We ran LDA on Zn2GaMg in Pmma and found that its electronic DOS in a window of about ±0.2 eV centered on the Fermi energy is 0.310 states/eV per atom.

We ran EV93 on PtCo2CuRuAl5 in Cm (+3% [010] uniaxial strain) and found that its electronic DOS in a window of about ±0.2 eV centered on the Fermi energy is 0.635 states/eV per atom.

We ran r²SCAN on vanadium tetraphosphide in C2/c ((100) plane strained biaxially by +1.5%, remaining dimensions unchanged) and found that its electronic DOS in a window of about ±0.2 eV centered on the Fermi energy is 0.481 states/eV per atom and its average in-plane normal stress (+ tensile, − compressive) is 3.854 GPa.

When Mn2CoPb3 in Cmmm is calculated with PBEsol, the electronic DOS in a window of about ±0.2 eV centered on the Fermi energy is 1.012 states/eV per atom, the spin polarization around the Fermi energy is -19.85 % and the local orbital moment on the most magnetic species is 0.066 Bohr magnetons.

When ε-tantalum mononitride in P-62m is calculated with SCAN, the electronic DOS in a window of about ±0.2 eV centered on the Fermi energy is 0.091 states/eV per atom.

We ran r2SCAN-L on CaRh2S6 in P-31m (remark: doubtful: the average over energy may be far from the value at the Fermi level itself, and can even change the other way) and found that its electronic DOS in a window of about ±0.2 eV centered on the Fermi energy is 0.462 states/eV per atom.

When TiZrCN in R3m (-2.4% uniaxial strain along [1-100]) is calculated with LDA, the electronic DOS in a window of about ±0.2 eV centered on the Fermi energy is 0.311 states/eV per atom and the Fermi-surface average of vF is 6.455 10⁵ m/s.

We ran r²SCAN on RuCo3Ni2 in Amm2 and found that its electronic DOS in a window of about ±0.2 eV centered on the Fermi energy is 0.917 states/eV per atom, its spin polarization around the Fermi energy is -48.22 % and its max. atomic spin moment ms is 1.967 Bohr magnetons.

When Ni2CuSn in P4/mmm is calculated with r²SCAN, the electronic DOS in a window of about ±0.2 eV centered on the Fermi energy is 0.500 states/eV per atom, the Fermi-surface average of vF is 5.071 10⁵ m/s, the polycrystalline shear modulus in the Voigt-Reuss-Hill approximation is 67.37 GPa, the Hill-averaged Young's modulus is 178.3 GPa, the C11 is 235.5 GPa and the C12 is 124.6 GPa.

We ran LDA on Hf2RuGe2 in P4/mbm and found that its electronic DOS in a window of about ±0.2 eV centered on the Fermi energy is 0.305 states/eV per atom.

When Sr2RuAlO6 in Fm-3m is calculated with OFR2 (remark: not the ground state), the electronic DOS in a window of about ±0.2 eV centered on the Fermi energy is 0.159 states/eV per atom, the spin polarization around the Fermi energy is 34.60 % and the max. atomic spin moment ms is 1.811 Bohr magnetons.

We ran PBEsol on a freestanding sheet of HfZrTaS6 (biaxial in-plane strain ε = +2.4%) and found that its electronic DOS in a window of about ±0.2 eV centered on the Fermi energy is 0.366 states/eV per atom, its energy relative to the unstrained structure is 12.32 meV/atom and its average in-plane stress σ2D (+ tensile, − compressive) is 2.252 N/m.

When CsCl-type lead(II) telluride is calculated with BEEF-vdW, the electronic DOS in a window of about ±0.2 eV centered on the Fermi energy is 0.601 states/eV per atom and the Fermi-surface average of vF is 5.414 10⁵ m/s.

We ran MS-PBEl on NbTi2SSe5 in P3m1 (+3% biaxial strain in the (0001) plane) and found that its electronic DOS in a window of about ±0.2 eV centered on the Fermi energy is 0.441 states/eV per atom.

We ran r²SCAN on Ga2In2As3Sb in P3m1 and found that its electronic DOS in a window of about ±0.2 eV centered on the Fermi energy is 0.022 states/eV per atom, its polycrystalline shear modulus in the Voigt-Reuss-Hill approximation is 32.46 GPa, its Hill-averaged Young's modulus is 82.18 GPa, its C11 is 104.2 GPa, its C12 is 40.01 GPa and its C13 is 27.74 GPa.

When Hf2AuAs4 in P-4m2 is calculated with PBEsol, the electronic DOS in a window of about ±0.2 eV centered on the Fermi energy is 0.218 states/eV per atom.

We ran PBEsol on HfFeNiSi2 in I-4m2 and found that its electronic DOS in a window of about ±0.2 eV centered on the Fermi energy is 0.583 states/eV per atom, its polycrystalline shear modulus in the Voigt-Reuss-Hill approximation is 104.1 GPa, its Hill-averaged Young's modulus is 266.1 GPa, its C11 is 303.0 GPa, its C12 is 143.0 GPa and its C13 is 143.5 GPa.

We ran r2SCAN+rVV10 on TiMoSe2Te2 in P3m1 ((0001) plane strained biaxially by +2.4%, remaining dimensions unchanged) (remark: doubtful: the average over energy may be far from the value at the Fermi level itself, and can even change the other way) and found that its electronic DOS in a window of about ±0.2 eV centered on the Fermi energy is 0.296 states/eV per atom.

We ran r²SCAN on YCo in P6_3/mmc and found that its electronic DOS in a window of about ±0.2 eV centered on the Fermi energy is 0.494 states/eV per atom, its Fermi-surface average of vF is 5.137 10⁵ m/s, its spin polarization around the Fermi energy is 9.65 % and its max. atomic spin moment ms is 1.234 Bohr magnetons.

When Hf4Co3Au in Pm (fixed Hf4Pt3Au cell) is calculated with r²SCAN, the electronic DOS in a window of about ±0.2 eV centered on the Fermi energy is 0.802 states/eV per atom.

We ran WC on Cu3Ga2Sb in P4/mmm and found that its electronic DOS in a window of about ±0.2 eV centered on the Fermi energy is 0.408 states/eV per atom.

We ran PBEsol+SOC on CrB-type manganese monoboride ((010) plane strained biaxially by -1.6%) and found that its electronic DOS in a window of about ±0.2 eV centered on the Fermi energy is 0.664 states/eV per atom, its max. atomic spin moment ms is 1.637 Bohr magnetons and its maximum absolute site-resolved orbital moment m_orb is 0.011 Bohr magnetons.

We ran LDA on TaMnPd6 in P4/mmm and found that its electronic DOS in a window of about ±0.2 eV centered on the Fermi energy is 0.320 states/eV per atom, its spin polarization around the Fermi energy is 39.59 % and its max. atomic spin moment ms is 3.819 Bohr magnetons.

We ran PBEsol+D3(BJ) on Ba2LiAg3Al4 in P-4m2 (on the lattice of Ba2LiAg3Sn4) and found that its electronic DOS in a window of about ±0.2 eV centered on the Fermi energy is 0.764 states/eV per atom.